DFT-HSE06 predicts that a Si vacancy near the Al2O3/4H-SiC(0001) interface (in 4H-SiC at a depth of 1.4 Å from its C-face (000-1) interface with Al2O3 (no. 2), 4 C in the site's first shell) (remark: one site in one model; a metastable level; the defect moves or rebonds away from this site; this method missed its lab check) has a vertical transition level for charge +1 to 0 above the VBM of 4H-SiC of 2.96 eV, an E(q = 0, geometry of q = +1) − E(q = 0, relaxed geometry) of 0.35 eV, a vertical transition level for charge 0 to +1 above the VBM of 4H-SiC of 2.06 eV, an E(q = +1, geometry of q = 0) − E(q = +1, relaxed geometry) of 0.55 eV and a ΔQ = (Σ mi ΔR_i²)^½ between charge states +1 and 0 of 1.1 amu^½ Å.
DFT-HSE06 predicts that V_C near the polar-face nitrided SiO2–4H-SiC interface (0.8 Å into the 4H-SiC from interface 2, the C face, (000-1), of 4H-SiC against nitrided SiO2, at a site bonded to 1 O + 3 Si) (remark: one site in one model; one charge is only metastable; this method missed its lab check; includes rebonding) has a vertical transition level for charge -2 to -1 above the VBM of 4H-SiC of 2.53 eV, an E(q = -1, geometry of q = -2) − E(q = -1, relaxed geometry) of 0.90 eV and a ΔQ = (Σ mi ΔR_i²)^½ between charge states -1 and -2 of 3.3 amu^½ Å.